DFT results

- Cd2InLiTe4 (space group I-42m, tetragonal): r²SCAN+rVV10 phononic thermal conductivity κph parallel to the crystallographic a axis at 300 K from the BTE at the r2SCAN level 3.45 W m-1 K-1, b-axis κl at T = 300 K obtained by solving the BTE with the r²SCAN functional 3.45 W m-1 K-1, lattice thermal conductivity κL in the c direction at 300 K from the phonon BTE with the r2SCAN functional 3.66 W m-1 K-1, phonon mean free path at which the normalized cumulative κL reaches 0.5 (BTE with r2SCAN, T = 300 K) 126.5 nm, average lattice thermal conductivity κL at 300 K without isotope scattering (Boltzmann transport equation, r2SCAN) 3.56 W m-1 K-1, fractional four-phonon contribution to the inverse lifetime of heat-carrying phonons at 300 K from Boltzmann transport theory at the r2SCAN level 27.0 %